Calculated properties

When CdSiAsP in #24 is calculated with r²SCAN, the high-frequency dielectric constant ε∞ (r2SCAN) is 10.41.

We ran r²SCAN on AgMgGaTe₃ in #122 and found that its high-frequency dielectric constant ε∞ (r2SCAN) is 7.65.

We ran r²SCAN on praseodymium indate perovskite and found that its high-frequency dielectric constant ε∞ (r2SCAN) is 4.43.

When Li₂Ta₄O₁₁ in #167 is calculated with r²SCAN, the high-frequency dielectric constant ε∞ (r2SCAN) is 4.68.

We ran r²SCAN on orthorhombic MgGeN2 in Pna21 and found that its high-frequency dielectric constant ε∞ (r2SCAN) is 4.66.

We ran r²SCAN on chalcopyrite silver aluminum diselenide and found that its high-frequency dielectric constant ε∞ (r2SCAN) is 6.12.

We ran r²SCAN on LaRhTeO₆ in #163 and found that its high-frequency dielectric constant ε∞ (r2SCAN) is 4.60.

We ran r²SCAN on Tl3SiTe3 in P-1 and found that its high-frequency dielectric constant ε∞ (r2SCAN) is 11.25.

When CuCd₂GaTe₄ in #82 is calculated with r²SCAN, the high-frequency dielectric constant ε∞ (r2SCAN) is 9.42.

We ran r²SCAN on Bi₄ZnO₉ in #13 and found that its high-frequency dielectric constant ε∞ (r2SCAN) is 6.11.

Experimentally, Cu2ZnSnS4 (I-4) has an electronic permittivity of 6.95 (Sellmeier extrapolation to infinite wavelength, spectroscopic ellipsometry). We ran r²SCAN on stannite-type copper zinc tin sulfide and found that its high-frequency dielectric constant ε∞ (r2SCAN) is 9.40.

When monoclinic aluminium niobate in #12 is calculated with r²SCAN, the high-frequency dielectric constant ε∞ (r2SCAN) is 3.87.

When LaVO₄ (lanthanum orthovanadate) in #88 is calculated with r²SCAN, the high-frequency dielectric constant ε∞ (r2SCAN) is 4.52.

We ran r²SCAN on β-bismuth trioxide and found that its high-frequency dielectric constant ε∞ (r2SCAN) is 5.97.

When Cs5Ga3Se7 in C2/m is calculated with r²SCAN, the high-frequency dielectric constant ε∞ (r2SCAN) is 4.05.

When chalcopyrite MgSnSb₂ is calculated with r²SCAN, the high-frequency dielectric constant ε∞ (r2SCAN) is 11.88.

When AgMg₂AlTe₄ in #82 is calculated with r²SCAN, the high-frequency dielectric constant ε∞ (r2SCAN) is 6.02.

When Bi₄MgO₉ in #13 is calculated with r²SCAN, the high-frequency dielectric constant ε∞ (r2SCAN) is 5.72.

We ran r²SCAN on wurtsalt ZnZrN₂ in #156 and found that its high-frequency dielectric constant ε∞ (r2SCAN) is 7.95.

We ran r²SCAN on NaTaSiO₅ in #15 and found that its high-frequency dielectric constant ε∞ (r2SCAN) is 3.52.

We ran r²SCAN on HfSi₂O₆ in #136 and found that its high-frequency dielectric constant ε∞ (r2SCAN) is 3.78.

When Bi4GeTe7 in P-3m1 is calculated with r²SCAN, the high-frequency dielectric constant ε∞ (r2SCAN) is 27.22.

In the lab, Ti2O3 (R-3c) shows an electronic permittivity of 31.2 (in the basal plane, IR reflectance oscillator fit). We ran r²SCAN on Th2S3-type titanium sesquioxide in #62 and found that its high-frequency dielectric constant ε∞ (r2SCAN) is 16.71.

We ran r²SCAN on KNOF₂ in #62 and found that its high-frequency dielectric constant ε∞ (r2SCAN) is 2.35.